Calculated properties

compound & case & functional & remark & E$_{t}$ − E$_{v}$ (+4/+3), a-InGaZnO$_{4}$ [eV] \\
\hline
an O vacancy with added N near the interface of amorphous SiO2 on amorphous InGaZnO4 (model 2) & 6.6 Å into the amorphous InGaZnO4 from interface 1 & TASK & one site in one model; a metastable level in HSE06; includes a wider rearrangement of the stack; an unsure charge correction; the same calculation in HSE06 missed its lab check & 1.17 \\